Computed values

Zr2PbO2 (I4/mmm), Hf substituting for Zr, 10% Hf by MS0 => density of states N(E) averaged over approximately E_F ± 0.4 eV 0.419 states/eV per atom
Ba3LaTi4O12 (P4/mmm) by r²SCAN => density of states N(E) averaged over approximately E_F ± 0.4 eV 0.200 states/eV per atom
Bi2CuPd9 (P4/mmm), lead on the bismuth site, 1 in 4 by HSE06 => density of states N(E) averaged over approximately E_F ± 0.4 eV 0.486 states/eV per atom
L12 Pt3Ag (Pm-3m), Ir substituting for Pt, 1 in 24 by HSE06 => density of states N(E) averaged over approximately E_F ± 0.4 eV 0.598 states/eV per atom
FeCoHfSi2 (I-4m2), neutral Fe vacancy, 25-atom cell by HSE06 => density of states N(E) averaged over approximately E_F ± 0.4 eV 0.294 states/eV per atom
Hf2RhV3 (R-3m), scandium on the hafnium site, 1 in 8 by HSE06 (remark: doubtful: the average over energy may be far from the value at the Fermi level itself, and can even change the other way) => density of states N(E) averaged over approximately E_F ± 0.4 eV 0.563 states/eV per atom
Mo3S4TaTe4 (Pm), neutral molybdenum antisite on the tellurium site (site 2 of 4), 24-atom cell by HSE06 => density of states N(E) averaged over approximately E_F ± 0.4 eV 0.072 states/eV per atom
VIr3 (Pm-3m) by rev-vdW-DF2 => density of states N(E) averaged over approximately E_F ± 0.4 eV 0.683 states/eV per atom
CoGa2Zr (Cmcm) by HISS => density of states N(E) averaged over approximately E_F ± 0.4 eV 0.405 states/eV per atom
CaLaPd5P2 (P4/mmm), Hf substituting for Ca, 1 in 4 by r2SCAN+SOC => density of states N(E) averaged over approximately E_F ± 0.4 eV 0.276 states/eV per atom
Br6MnTlV (P312), neutral hydrogen interstitial defect, 27-atom cell by PBEsol => density of states N(E) averaged over approximately E_F ± 0.4 eV 0.425 states/eV per atom, electron spin polarization in an energy window around E_F 100 %, net μ_spin per cell 22 μB, maximum atom-resolved spin moment 4.397 μB
CHf2In MAX phase by PBEsol => density of states N(E) averaged over approximately E_F ± 0.4 eV 0.279 states/eV per atom
MnRhSi (Pnma), iridium on the rhodium site, 1 in 8 by r²SCAN => density of states N(E) averaged over approximately E_F ± 0.4 eV 0.316 states/eV per atom, electron spin polarization in an energy window around E_F -16.23 %, net μ_spin per cell 30.83 μB, maximum atom-resolved spin moment 3.860 μB
Mg2FeGa3 (P63/mmc), neutral Mg-on-Ga antisite, 36-atom cell by r²SCAN => density of states N(E) averaged over approximately E_F ± 0.4 eV 0.384 states/eV per atom, electron spin polarization in an energy window around E_F -31.11 %, net μ_spin per cell 11.83 μB, maximum atom-resolved spin moment 2.288 μB
Ge2Ir (Fm-3m), silicon on the germanium site, 1 in 16 by rev-vdW-DF2 => density of states N(E) averaged over approximately E_F ± 0.4 eV 0.441 states/eV per atom
A15 V3Pd (Pm-3n) by LDA => density of states N(E) averaged over approximately E_F ± 0.4 eV 1.378 states/eV per atom
Nb6WZn (I4/mmm), neutral niobium-site vacancy (8-fold site), 32-atom cell by HSE06 => density of states N(E) averaged over approximately E_F ± 0.4 eV 0.831 states/eV per atom
WTi2SiC4 (Pm), neutral C vacancy (next to 2 Si and 2 W), 32-atom cell by PBEsol => density of states N(E) averaged over approximately E_F ± 0.4 eV 0.380 states/eV per atom
LaMg2Pt (Cmcm) by HSE06 => density of states N(E) averaged over approximately E_F ± 0.4 eV 0.451 states/eV per atom, VRH shear modulus G 30.39 GPa, Young's modulus (Voigt–Reuss–Hill average) 78.57 GPa, highest Gamma-point phonon wavenumber of the calculated cell 256.0 1/cm, Poisson's ratio (Voigt–Reuss–Hill average) 0.293, longitudinal sound speed in the polycrystalline material 3.916 km s⁻¹
GePt9Ti2 (P4/mmm) by LDA => density of states N(E) averaged over approximately E_F ± 0.4 eV 0.630 states/eV per atom
Ag3La2Mg3Y (Amm2) by HSE12 => density of states N(E) averaged over approximately E_F ± 0.4 eV 0.640 states/eV per atom
ZrCu6Ga6 (C2/m), neutral Cu vacancy (site 1 of 2), 26-atom cell by HSE06 => density of states N(E) averaged over approximately E_F ± 0.4 eV 0.229 states/eV per atom
NbRhCu4 (F-43m) by AM05 => density of states N(E) averaged over approximately E_F ± 0.4 eV 0.410 states/eV per atom
NbO4V (I-4m2), tin on the niobium site, 20% Sn by PBEsol => density of states N(E) averaged over approximately E_F ± 0.4 eV 0.492 states/eV per atom, electron spin polarization in an energy window around E_F 87.69 %, net μ_spin per cell 8.878 μB, maximum atom-resolved spin moment 1.453 μB